Simulation summary

[PBEsol] WTiO₅ [Pm, monoclinic], at 7.5 GPa (remark: doubtful): mean electron mass = 0.68 electron masses
[PBEsol] Cs2TaNbO6 [P4/mmm] (remark: doubtful): mean electron mass = 0.40 electron masses
[LDA] half-Heusler FeTaSb: mean electron mass = 0.34 electron masses
[PBEsol+D3] 2H-SnS2 [P-3m1], +1.6% biaxial strain in the (0001) plane: mean electron mass = 0.35 electron masses
[revPBE+D3(BJ)] β-tridymite silica [P6₃/mmc, hexagonal], [11̄00]–[112̄0] shear strain: +4.5%: mean electron mass = 3.36 electron masses [measured: SiO2 (amorphous): electron mass 0.5 m_e (film, tunnelling effective mass, thermally grown thin oxide, Fowler-Nordheim tunnelling)]
[PBE] ZrSiC₂ [P6₃mc, hexagonal]: mean electron mass = 0.23 electron masses
[LDA] Zn₃YPAs₂ [P6̄m2, hexagonal]: mean electron mass = 0.08 electron masses
[LDA] Ti₂SnHfO₈ [P2, monoclinic]: mean electron mass = 1.21 electron masses